DFT results

| Crystal | Space group | Case | experimental value | Theory | Remark | Result |
|---|---|---|---|---|---|---|
| CdZnSnO4 | Imma | -1.6% biaxial strain in the (010) plane | - | PBEsol | - | unit cell dimension a 6.073 Å; lattice constant b 6.502 Å; unit cell dimension c 8.924 Å; ρ 6.795 g/cm³; average nearest-neighbor distance 2.039 Å; minimum first-shell coordination distance d_min of O 1.965 Å |
| La2TaNbO8 | P2 | - | - | vdW-DF2 | - | average electron effective mass 2.32 m_e |
| In2NAs | R3m | -2% biaxial strain in the (0001) plane | - | PBE | - | lowest ω_opt(Γ) (< 0 if imaginary) 52.26 1/cm |
| 2H-SnS2 | P-3m1 | - | smallest direct gap 2.88 eV (CdI2 type (C6), direct transition, optical absorption) | GW (G0W0@PBE) | - | calculated minimum direct band gap 2.610 eV |
| In2PAs | Pmn21 | applied [010]–[001] shear of +0.75% | - | HSE06 | - | calculated band gap 0.91 eV |
| CdI2-type platinum diselenide | - | -2% (0001) biaxial strain | - | optB88-vdW | doubtful: it relaxed to a cell whose proportions differ from the given one's by over 8% | lowest ω_opt(Γ) (< 0 if imaginary) 166.7 1/cm |
| Ti2WMoAl12 | P4/mmm | - | - | EAM (force field) | doubtful: it relaxed to a cell whose proportions differ from the given one's by over 8% | VRH shear modulus G 22.93 GPa; Young's modulus (Voigt–Reuss–Hill average) 61.50 GPa; C11 88.83 GPa; C12 58.16 GPa; C13 52.39 GPa; C33 78.75 GPa |
| Li2TaNbO6 | R3 | at 8 GPa | - | r2SCAN | - | cell volume per atom 10.0 Å^3/atom |
| Mg4Sn2SiGeN8 | P1 | - | - | GLLB-SC | - | calculated minimum direct band gap 3.539 eV |
| GaSiGe2 | P2 | - | - | PBE+D3(BJ) | doubtful | density of states within about 0.4 eV of the Fermi energy 0.334 states/eV per atom |
| MgSnSeTe | Ima2 | - | - | PBE | - | enthalpy of formation -0.56 eV per atom |
| wurtzite InAs | P63mc | - | InAs (F-43m): shear modulus 28 GPa, Young's modulus 76 GPa (polycrystal) | GFN1-xTB (tight binding) | - | VRH shear modulus G 14.37 GPa; Young's modulus (Voigt–Reuss–Hill average) 39.53 GPa; C11 72.54 GPa; C12 45.31 GPa; C13 37.74 GPa; C33 90.93 GPa |